| formula | space group | system | theory | remark | magnetic moment per atom [Bohr magnetons per atom] |
|---|---|---|---|---|---|
| W₃VS₆Se₂ | No. 156 | - | r2SCAN+D3(BJ) | - | 0.08 |
| Ni3Ag2Cu2 | C2/m | - | r2SCAN meta-GGA | - | 0.20 |
| Fe₅Ge | No. 164 | on the lattice of Fe5Sn | DFT-LDA | - | 1.79 |
| Ta₂CoAl₄ | No. 8 | - | MS-PBEl | - | 0.21 |
| C₈H₂₈F₆N₂O₄V₂ | No. 2 | at 0.5 GPa | DD-r2SCANH | - | 0.04 |
| MnPt3Ni4 | P4/mmm | - | r2SCAN meta-GGA | not the ground state | 1.04 |
| BaVF6 | R-3 | - | LDA+U | - | 0.12 |
| MoCu₃S₄ | No. 215 | on the lattice of MoCu3Se4 | LAK | - | 0.12 |
| MnIr₃Al₂ | No. 164 | - | HSE06 hybrid DFT | - | 0.74 |
| Ag₃Mn₃VTe₈ | No. 166 | - | HSE06 hybrid DFT | - | 0.90 |
| Tl₂LiMnH₆ | No. 164 | at 4 GPa | HSE12s | - | 0.20 |
| BaIrSiO₆ | No. 149 | +2.25% shear strain between [0001] and [11-20] | rev-vdW-DF2 | - | 0.17 |
| V₃Se₂Te₄ | No. 156 | on the lattice of Mo3Se2Te4 | rev-vdW-DF2 | - | 0.29 |
| NiVO4 | Imma | +1.2% biaxial strain in the (001) plane | GAM | - | 0.23 |
| La₂MnAlSe₆ | No. 225 | - | DFT (PBEsol) | - | 0.40 |
| KV₂Br₆ | No. 162 | spins alternating (11-20) planes | SOGGA | - | 0.00 |
| Tb₂O₂Te | No. 139 | - | r2SCAN meta-GGA | - | 2.40 |
| SnMn2SeS2 | C2/m | - | HISS | not the ground state | 1.16 |
| Fe₇Ge | No. 225 | on the lattice of Ni7Ge | SCAN+rVV10 | - | 2.21 |
| InMnVF₆ | No. 163 | - | r2SCAN meta-GGA | - | 0.78 |
| Fe₂Pd₃Pt₂Ni | No. 38 | -4.5% uniaxial strain along [010] | DFT-LDA | - | 0.92 |
| BaNiTe₂O₈ | No. 148 | spins 120° spiral | PBEsol0 | - | 0.00 |
| MnGeO₂ | No. 36 | - | mBJ | - | 0.00 |
| Cr₈Co₆PdPt | No. 10 | - | r2SCAN meta-GGA | - | 1.64 |
| Mg₂IrO₄ | No. 10 | - | DFT (PBEsol) | - | 0.03 |
| NbCo₄Mo | No. 12 | - | DFT-LDA | - | 0.37 |
| Li₂Ni₂TeO₆ | No. 12 | - | DFT (PBEsol) | not the ground state | 0.36 |
| AlMnPd₆ | No. 123 | - | r2SCAN meta-GGA | - | 0.59 |
| CoRuCrO₄ | No. 74 | - | PBE+U | - | 0.06 |
| YMn₂Al₂ | No. 139 | - | DFT (PBEsol) | not the ground state | 0.94 |
| Fe₅Co₆Ga | No. 65 | - | r2SCAN meta-GGA | - | 2.07 |
| ErZrCo2 | Fm-3m | -3% biaxial strain in the (110) plane | HISS | - | 1.08 |